Computed values

Task: estimate the DFT (r2SCAN) result for an O atom (bonded to 2 In and 2 Zn; 3.09 Å from the defect) at interstitial H (charge +1; as a hydroxyl; nearest metals In at 2.6 Å, In at 2.6 Å, Zn at 2.7 Å, Zn at 2.8 Å and Zn at 3.0 Å) in In-Zn-O in the amorphous phase (In:Zn at. ratio 2:1) (remark: such values missed their lab check; a learned potential made the glass; includes a lasting rearrangement of the glass).
Answer: ¹⁷O quadrupolar coupling constant C_Q 2.66 MHz and quadrupolar asymmetry parameter ηQ 0.54

Q: What does r2SCAN+rVV10 give for GaEt3 adsorbed on TiN(111), with a full layer of O in the places of the next N (coverage 1.08 per nm², intact) (remark: not checked against measurements; an idealized termination)?
A: The binding energy to the surface (negative if bound) is -0.79 eV.

Task: estimate the one-shot HSE06 on r2SCAN+rVV10 orbitals and geometries result for a freestanding (001)-oriented HfO₂ thin film 8 cation layers thick, cut from the ferroelectric orthorhombic Pca2_1 phase (polar axis c, with 1 × (F⁻ added on the positive face and O replaced by F on the negative face) per 26 Å² cell) (remark: not checked against measurements; the k-mesh can miss a band edge).
Answer: ionization potential of the positively poled surface 7.40 eV, ionisation potential at the negatively polarised face 8.16 eV, χ (P⁺ surface) 2.02 eV, χ (P⁻ surface) 2.78 eV and theoretical VBM–CBM gap (counting any surface states) 5.38 eV

Task: estimate the PBE0-D3(BJ)//ωB97X-D3(BJ) result for the gas-phase dissociative ionization e⁻ + W(NtBu)2(NMe2) → W(NtBu)2 + NMe2⁺ + 2 e⁻ (remark: not checked against measurements; a ground state's spin is unsure; the ion is taken intact, though it has a lower isomer).
Answer: minimum energy thermochemically required for the reaction at 0 K 12.58 eV

Task: estimate the LAK on r2SCAN geometries result for an O atom (bonded to 1 In, 2 Ga and 1 Zn; 3.91 Å from the defect) at an O vacancy (charge 0; the missing O was bonded to 2 In and 2 Zn; nearest metals In at 2.1 Å, In at 2.1 Å, Zn at 2.5 Å, Zn at 2.6 Å and Ga at 3.7 Å) in underdense amorphous InGaZnO₄ of density 5.24 g/cm³ (remark: such values missed their lab check; a learned potential made the glass; includes a lasting rearrangement of the glass).
Answer: ¹⁷O quadrupolar coupling constant C_Q -2.64 MHz

Task: estimate the DFT (r2SCAN) result for the Si PKA in Si (silicon) (Fd3̄m, no. 227) (bonded to 4 Si, 144-atom cell at 0 K, kicked along [0.03 -1 0.37], 43° from pointing at a bonded neighbour, on a line that passes 1.2 Å from the Si atom 4.3 Å ahead, one trajectory after a recoil of 15.7 eV) (remark: not checked against measurements).
Answer: max. PE over trajectory frames (perfect lattice taken as zero) 13.64 eV

Q: What does RPBE on rescaled r2SCAN geometries give for an isolated 4 nm thick (110) slab of RhAl (rhodium aluminide) (Pm3̄m, no. 221) (19 atomic layers, 300 K, current along [1-10]) (remark: not checked against measurements)?
A: The width-normalised Sharvin conductance GSh/W is 19.1 G₀/nm, the area-specific ballistic conductance G_bal/A is 0.364 ×10¹⁵ S/m², the Sharvin conductance per unit area relative to the bulk value is 0.869 and the (σ/τ)/(σ/τ)_bulk at equal constant τ is 0.749.

Task: estimate the r2SCAN ΔSCF on r2SCAN+rVV10 geometries result for a surface Ru atom (bonded to 9 Ru, and to O of the adsorbate; 0.1 Å above the adsorbate-free surface's top heavy atom; one of 5 alike) beside reacted O3 (split into 3 × O (on Ru)) on bare Ru(0001) (coverage 0.99 per nm²) (remark: other products may be lower).
Answer: Ru 3d5/2 XPS peak position on a Fermi-referenced binding-energy scale calibrated with one measured line 279.96 eV, ΔBE(Ru 3d5/2) vs. the substrate peak -0.03 eV, initial-state term of ΔEB(Ru 3d5/2) relative to the substrate line 0.05 eV and screening component of the substrate-referenced ruthenium 3d5/2 binding-energy shift -0.08 eV

Q: What does DFT (r2SCAN) give for the asymmetric 50.1° grain boundary (2 -3 0)/(-2 8 -7) (Σ39) in bcc W?
A: The areal excess volume is 0.31 Å and the shortest W-W contact is 2.43 Å.

Q: What does scalar-relativistic LDA give for a neutral Rb atom interacting with a neutral Cd atom in vacuum (lowest electronic state found, relative to the separate atoms) (remark: not checked against measurements)?
A: The interaction potential at an internuclear distance of 0.3 Å is 10549.6 eV, the interaction potential at an internuclear distance of 0.35 Å is 7179.6 eV, the interaction potential at an internuclear distance of 0.4 Å is 5075.7 eV, the interaction potential at an internuclear distance of 0.45 Å is 3571.1 eV, the interaction potential at an internuclear distance of 0.5 Å is 2585.0 eV and the interaction potential at an internuclear distance of 0.6 Å is 1469.9 eV.

Q: What does ωB97X-D3(BJ) give for gaseous IrCp(CO)(CNMe) (name: carbonyl(cyclopentadienyl)(methyl isocyanide)iridium)?
A: The shortest distance from the central iridium atom to a ligand carbon atom is 1.841 Å, the maximum Ir–C distance (central atom to ligand) is 2.295 Å, the C–Ir–C valence angle is 88 degrees, the smallest C–Ir–Cp(centroid) angle is 134 degrees and the ∠(C–Ir–Cp)_max is 138 degrees.

Task: estimate the transition-state theory on r2SCAN+rVV10 result for the reaction P(SiH3)3(g) + Cl* → P(SiH3)2* + SiH3Cl(g) (exchange with a surface group; the two bonds swap partners) at a surface Ge atom next to Ge on Cl-terminated Si(001)-(2×1) (2.36 nm² cell) (remark: not checked against measurements).
Answer: log10 r (r in s⁻¹ per free site), from the gas phase at 1 Torr and 400 °C -7.3, log10 r (r in s⁻¹ per free site), from the gas phase at 1 Torr and 600 °C -5.9, log10 r (r in s⁻¹ per free site), from the gas phase at 1 Torr and 800 °C -5.0, log10 r (r in s⁻¹ per free site), from the gas phase at 1 Torr and 1000 °C -4.3, log10(k/s⁻¹) from the adsorbed state at 400 °C 2.0 and log10(k/s⁻¹) from the adsorbed state at 600 °C 3.7

Q: What does DFT-PBEsol give for the band of the Si-O stretch of OH bonded to Si (mixed with the bend of OH bonded to Si; motion of the slab's own bonds; the higher in wavenumber of 2 such; one mode per cell) at the reacting site after the step O-H* + SiH3(NiPr2) → O-SiH3* + HNiPr2 on a-SiO₂ (4.1 OH/nm²) (1.5 nm² cell) (remark: not checked against measurements; one small patch, and a learned potential made the glass; the product may have lower forms; rough, from few k-points)?
A: The IR intensity per cell summed over both in-plane directions is 49 km/mol.

Q: What does PBE0-D3(BJ) give for gaseous ZnCl(OH)?
A: The magnitude of the dipole moment is 1.59 D, the HOMO energy, E_HOMO is -8.69 eV, the theoretical H-L gap is 7.23 eV, the ZPE correction to the electronic energy is 36.7 kJ mol⁻¹, the S° at T = 298 K is 288 J/(mol K) and the harmonic wavenumber of the most intense infrared absorption is 717 cm^-1.

Q: What does DD-r2SCAN give for Ru substituting for Sn in rutile tin dioxide (P4₂/mnm, no. 136) (in its lowest form at each charge) (remark: the supercell may bias an open shell's anisotropy; not checked against measurements)?
A: The slope of the defect formation energy versus biaxial strain in the (001) plane (tensile positive) for charge state 0 is 90 meV/% and the ∂E_form/∂ε for [100] uniaxial loading with free lateral relaxation, tensile strain positive, charge 0 is 18 meV/%.

Task: estimate the RPA@PBEsol//r2SCAN+rVV10 result for AlCl₃/Al(111), clean surface (coverage 0.91 per nm², intact) (remark: not checked against measurements; counts from the monomer, though the vapour can be largely dimers).
Answer: binding energy to the surface (negative if bound) -0.92 eV